Computed values

When HfGeO4 [R-3m] is calculated with PET-OMat-S (machine-learned potential), the lowest zone-center optical phonon frequency (negative if imaginary) is -90.89 cm-1.

When trigonal AlBN2 [P3m1, trigonal] is calculated with PBEsol, the lowest zone-center optical phonon frequency (negative if imaginary) is 301.7 cm-1.

We ran PET-MAD-S 1.6 (machine-learned potential) on Th2Si [I4/mcm] and found that its lowest zone-center optical phonon frequency (negative if imaginary) is -35.99 cm-1.

When orthorhombic WMo [Cmmm, orthorhombic] (ε_biax = +2.4% in the (100) plane) is calculated with PBEsol, the lowest zone-center optical phonon frequency (negative if imaginary) is 140.6 cm-1.

When tetragonal AgO4I [I-42m, tetragonal] (ε_biax = -0.5% in the (001) plane) is calculated with MACE-MPA-0+D3(BJ) (machine-learned potential) (remark: doubtful: it relaxed to a cell whose proportions differ from the given one's by over 8%), the lowest zone-center optical phonon frequency (negative if imaginary) is 50.31 cm-1.

We ran AM05 on matlockite-type BaFCl [P4/nmm] and found that its lowest zone-center optical phonon frequency (negative if imaginary) is 81.50 cm-1.

When tetragonal TaSbO5 [I4mm, tetragonal] is calculated with PET-MAD-S 1.6 (machine-learned potential), the lowest zone-center optical phonon frequency (negative if imaginary) is -160.3 cm-1.

We ran revPBE on orthorhombic TiW [Cmmm, orthorhombic] (+2% biaxial strain in (001), no Poisson relaxation) and found that its lowest zone-center optical phonon frequency (negative if imaginary) is 134.1 cm-1.

We ran r2SCAN on AuCNS [P63mc] and found that its lowest zone-center optical phonon frequency (negative if imaginary) is -89.29 cm-1.

We ran CHGNet 0.3.0 (machine-learned potential) on tetragonal Ti2MnFe [P4/mmm, tetragonal] (ε_biax = +2.25% in the (001) plane) and found that its lowest zone-center optical phonon frequency (negative if imaginary) is 123.4 cm-1.

When rhombohedral Mo6Cr7 [R-3m, rhombohedral] is calculated with MACE-MPA-0 (machine-learned potential), the lowest zone-center optical phonon frequency (negative if imaginary) is 35.05 cm-1.

We ran rigid-ion Morse (force field) on monoclinic Ge2Si3O10 [C2, monoclinic] and found that its lowest zone-center optical phonon frequency (negative if imaginary) is 38.55 cm-1.